DFT results

Compound  Symmetry  System  Theory  Remark  Result  experiment
NbGa  Cmmm  -  r²SCAN  -  e-ph coupling constant 0.524; electron MFP at 300 K 7.718 nm  -
IrRu3  Cmmm  -  r²SCAN  -  e-ph coupling constant 0.631; electron MFP at 300 K 6.135 nm  -
Ba2Ag3P  Pmm2  -  r²SCAN  -  e-ph coupling constant 0.348; electron MFP at 300 K 7.071 nm  -
ordered LaSe0.75S0.25  Pm-3m  at the lattice parameters of Y4Se3S  PBEsol  -  e-ph coupling constant 0.350; electron MFP at 300 K 10.31 nm  -
A15 Mo3Al  -  -  PBEsol  -  e-ph coupling constant 0.291; electron MFP at 300 K 7.971 nm  -
alpha-Ti  -  uniaxial strain ∥ [1-100]: -1.6%  PBEsol  -  e-ph coupling constant 0.614; electron MFP at 300 K 2.627 nm  unstrained Ti (P63/mmc): electron–phonon coupling constant = 0.38 (by McMillan's formula, from Tc and Debye temperature, mu* = 0.13)
Nb4CN3  Amm2  -  r²SCAN  -  e-ph coupling constant 0.265; electron MFP at 300 K 7.516 nm  -
Hf3Ge  Pm-3m  -  PBEsol  -  e-ph coupling constant 0.689; electron MFP at 300 K 3.551 nm  -
PdAg  Fd-3m  -  r²SCAN  -  e-ph coupling constant 0.111; electron MFP at 300 K 30.80 nm  -
Ru2PtCuAl2  C2  -  r²SCAN  -  e-ph coupling constant 0.393; electron MFP at 300 K 5.547 nm  -
ordered Hf0.5Zr0.5N  Pmma  -  r²SCAN  -  e-ph coupling constant 0.428; electron MFP at 300 K 8.110 nm  -
Mo2WAl  Fm-3m  at the lattice parameters of Ti2WAl  PBEsol  -  e-ph coupling constant 0.582; electron MFP at 300 K 3.982 nm  -
ordered Ta0.5Nb0.5GeSi  Amm2  -  r²SCAN  -  e-ph coupling constant 0.304; electron MFP at 300 K 12.38 nm  -
Sr2Al3Ge  R-3m  -  PBEsol  doubtful: two programs disagree under PBEsol  e-ph coupling constant 0.561  -
LaScAl2  Fm-3m  at the lattice parameters of LaScZn2  PBEsol  -  e-ph coupling constant 0.236; electron MFP at 300 K 8.667 nm  -
Mo4Pt3Ir  Cmm2  -  r²SCAN  -  e-ph coupling constant 0.364; electron MFP at 300 K 8.292 nm  -